Calculated properties

crystal & symmetry & case & method & remark & result \\
\hline
ordered ScTa0.5Nb0.5O4 & I-4 & - & MACE-MPA-0 (machine-learned potential) & - & formation energy from the elements -3.21 eV per atom \\
Hf1 Pd1 Si1 (001) surface & Pnma & 7.6 Å thick film & PBE & - & WF 3.88 eV \\
HfTiO4 & Pc & (010) surface, 5.0 Å film & vdW-DF-cx & - & ionisation energy 7.80 eV \\
Mg1 O6 Zn5 & Cm & substitutional iron on the zinc site (Fe(Zn)) (site 3 of 5), with 20% iron & PBE0 & doubtful & computed widest gap in the density of states around E_F 1.226 eV \\
Sc2Pt3Si2 & Pbam & (010) surface, 13.0 Å film & PBEsol & - & surface energy 2.02 J/m² \\
orthorhombic iron diselenide & - & neutral selenium on the iron site (Se(Fe)), 24 atoms per supercell & rSCAN & - & net μ_spin per cell 2 μB; highest spin moment of any atom 0.450 μB \\
Cd2Zn2S3Se & P3m1 & neutral Cd vacancy (next to 1 S and 3 Se), 32-atom cell, from the pure elements & SCAN & doubtful: it includes the strain energy of another functional's geometry & E_f 2.85 eV \\
ordered In0.5Al0.5P (100) surface & Pmn2_1 & 8.0 Å thick film & r2SCAN & - & mean nearest-neighbour (NN) spacing 2.375 Å; slab thickness d between the centres of the outermost atoms 6.646 Å; minimum atomic pair distance r_min 2.299 Å \\